HSE gives O_i point defect near the interface of a-Al2O3 on a-In3GaZn2O8 (a-Al2O3, 2.9 Å from interface 2, neighbours 2 Al + 1 In at q = +2, 2 Al + 1 Zn at q = -2) (remark: one site in one model; includes a wider rearrangement of the stack; the defect moves or rebonds away from this site; not converged with the cell's size; its depth differs with its charge; this method missed its lab check; includes rebonding) a ΔQ (0/-2) of 23.9 amu^½ Å.
HSE06 on r²SCAN geometries gives an added Ni atom in a-Nb2O5 (charge: +2, configurational average over supercells) (remark: not checked against measurements; a learned potential made the glass) a migration barrier over 10 Å from the lowest-energy site of 1.24 eV.
RPBE on rescaled r²SCAN geometries predicts that a freestanding 0.87-nm-thick (111)-oriented thin film of TiSi2 (Fddd) (shortest axis a, longest axis c, slab of 14 atomic planes terminated by Si on both sides, cut 0.28 Å above the next Si plane, top face carrying an ordered F layer at 4.4 atoms nm⁻², at 300 K with current in the [1-10] direction) (remark: not checked against measurements) has a ballistic-limit G/W of 4.04 G₀/nm, a Sharvin conductance per unit cross section GSh/A of 0.357 ×10¹⁵ S/m², a ballistic conductance per area normalized to the bulk value of 0.582 and a ratio of electrical conductivity to that of the bulk for a common constant relaxation time of 0.306.
r²SCAN+rVV10//rev-vdW-DF2 gives Si3H8* → SiH3SiH2SiH2* + H* on a RuSi(110) slab (CsCl type, Ru/Si-terminated) with a preadsorbed O coverage of 12.3 nm⁻² (surface cell area 0.97 nm²) (remark: the same calculation in rev-vdW-DF2 missed its lab check on clean surfaces' barriers; the surface itself rearranges; the layer rearranges into a lower form than its reference; an adsorbed state may be short-lived; it may split as it lands; the layer has a lower arrangement that the search missed; counts from the reactant's rearranged layer; the search may have missed a lower arrangement of the layer; may include a further rebuilding of the surface) an energy barrier for the surface reaction from the adsorbed initial state of 0.71 eV.
PBEsol ΔSCF on r²SCAN+rVV10 geometries gives a C atom (in CH3; bonded to 3 H, and to Ir of the surface) of the adsorbed product of the step AlMe2(OiPr) → AlMe(OiPr)* + Me* on bare Ir(111) slab (surface concentration Γ = 0.98 nm⁻²) (remark: not checked against measurements; the product may have lower forms) a C 1s core-level shift vs. C bonded to 3 H and Al in gaseous AlMe2(OiPr) (adsorbate-free surface work function added) of -1.21 eV.
DD-r²SCAN predicts that the Ti_Al–H_i pair in w-AlN (total magnetic moment 1 μB for q = +1 and 0 μB for q = 0, metastable configuration at q = 0) (remark: one charge is never the lowest (negative U); a lower electronic state was found; such values missed their lab check) has a structural relaxation energy of the q = +1 state from the atomic positions of the q = 0 state of 0.97 eV, a Huang–Rhys factor S for relaxation in charge state +1 from the geometry of charge state 0 of 20, an effective phonon energy ħΩ in charge state +1, along the +1/0 configuration coordinate of 43 meV, a structural relaxation energy of the q = 0 state from the atomic positions of the q = +1 state of 0.80 eV, a Huang–Rhys factor S for relaxation in charge state 0 from the geometry of charge state +1 of 16 and an effective phonon energy ħΩ in charge state 0, along the +1/0 configuration coordinate of 44 meV.
HSE06 on r²SCAN geometries gives an O atom (bonded to 2 In and 2 Ga; 3.83 Å from the defect) at an O vacancy (charge +2; the missing O was bonded to 1 In and 2 Ga; nearest metals Ga at 2.1 Å, In at 2.2 Å, Ga at 2.6 Å, Ga at 2.8 Å and In at 3.6 Å) in amorphous In-Ga oxide (In:Ga = 2:1) (remark: such values missed their lab check; a learned potential made the glass; includes a lasting rearrangement of the glass; the sign means little, as η is near 1) a NQCC C_Q for ¹⁷O of -1.56 MHz.
GGA-PBEsol gives Cl_N in an amorphous HfO2/amorphous SiO2 stack between TiN(001) electrodes with 1.7 excess O per nm² (in the electrode's outer plane at interface 1 (with the amorphous HfO2), at a site bonded to 5 Ti, 8.6×10¹³ per cm²) (remark: one site in one model) a Bader charge of the Cl atom of -0.75 e.
r²SCAN+rVV10 predicts that the reaction Zr(Me2amd)3* + F* → Zr vacancy + ZrF(Me2amd)3(g) (Me2amd = N,N'-dimethylacetamidinate) at a top Zr atom (originally bonded to 6 F; already out on the surface, 6.4 Å from its lattice site) on F-terminated m-ZrO2(-111) (18.0 F nm⁻²) (surface: rebuilt, cell area: 1.33 nm²) (remark: not checked against measurements; the surface has many rebuilt forms, and lower ones may exist; the surface is metastable, as it has a lower form) has a desorption energy (E_des) of the etch product of 4.01 eV.
HSE06-D3(BJ)//r²SCAN+rVV10 with a CCSD(T) cluster correction predicts that the etch step (*O)2SiCl2 + HCl(g) → (*O)SiCl3 + *OH (HCl breaking the Si-O back bond; once the site has reacted with 1 HCl) on hydroxylated α-cristobalite SiO2(101) (4.9 OH/nm², single silanols) (1.63 nm² surface cell) (remark: r2SCAN+rVV10 missed its lab check on barriers) has an E_act (adsorbed reactants → TS) of 2.04 eV, a transition state energy ETS referenced to the free reactants of 1.61 eV and an activation energy of the reverse reaction of 0.78 eV.
r²SCAN+rVV10 predicts that a C atom (in C9H21O3Ti; bonded to H, O and 2 C; C-O 1.42 Å, C-C 1.52 Å) of the adsorbed product of the step Ti(OiPr)4 → Ti(OiPr)3* + OiPr* on pristine (10-10)-oriented slab of wurtzite-phase ZnO (surface concentration Γ = 0.75 nm⁻²) (remark: the product may have lower forms) has a r(C-H) of 1.10 Å and a vertical position with respect to the top non-H surface atom prior to adsorption of 3.3 Å.
RPBE gives CdSe (P63mc) (B4 structure, tensile axis ∥ [2-1-10], uniaxial stress state) (remark: the same calculation in r2SCAN missed its lab check) an ideal tensile strength (ITS, first local maximum in true stress) of 5.08 GPa.
ωB97X-D3(BJ) predicts that the gas-phase protolysis Mo(CH2CHCH2)Cp(CO)2 + (CH3)2NNH2 → Mo(CH3N(CH3)NH)Cp(CO)2 + CH3CHCH2 has a r(Mo–C) of the reacting bond in the first reactant of 2.20 Å, a MBO of the reacting Mo–C bond in reactant 1 of 1.98, a Hirshfeld partial charge on the Mo atom of the first reactant of 0.38 e, a R_H–N (reacting bond in reactant 2) of 1.01 Å and a Mayer bond order in reactant 2 of the H–N bond involved in the reaction of 0.99.
HSE06-D3//r²SCAN+rVV10 gives F2 adsorbed on fluorinated bixbyite In2O3(111) with 3.4 bridging F per nm² (coverage 0.56 per nm², reacted: split into 2 × F (on In), 1 F-F bond opened) (remark: not checked against measurements; other products may be lower) an E_ads for reactive adsorption from the gas phase (negative if exothermic) of -3.14 eV.
PBEsol on r²SCAN+rVV10 geometries predicts that perovskite BaTiO3 with 1 substitutional Ga_Ti and 1 interstitial H in 8 formula units (most stable configuration found, fully relaxed, P1 symmetry, pseudocubic a ≤ b ≤ c) (remark: not checked against measurements) has a mean Z*aa(Ga) of 4.31 e, a mean Born effective charge Z*bb of Ga of 4.47 e, a ⟨Z*cc⟩ of Ga of 3.81 e, a mean Z*aa(O) of -3.03 e, a mean Born effective charge Z*bb of O of -2.86 e and a ⟨Z*cc⟩ of O of -2.80 e.
r²SCAN ΔSCF gives the Al_Ga–F_N pair in α-GaN (charge 0, atom: F with 1 Al at 1.75 Å and 1 Ga at 2.00 Å, part of the defect) (remark: such values missed their lab check, which had only other elements) a F 1s core-level binding energy shift relative to substitutional F on the N site in charge state +2 of -1.32 eV, an initial-state F 1s binding-energy shift with respect to the F_N defect with charge +2 of -1.88 eV and a final-state relaxation contribution to the F 1s BE shift (reference: F on the N sublattice at charge +2) of 0.56 eV.